{"compound": "CsV(SO₄)₂", "space_group": "R3̄", "method": "r2SCAN+U", "energy of formation [eV/atom]": -1.99}
{"compound": "RbBi₃S₅", "space_group": "Pnma", "method": "r2SCAN+rVV10", "energy of formation [eV/atom]": -0.68}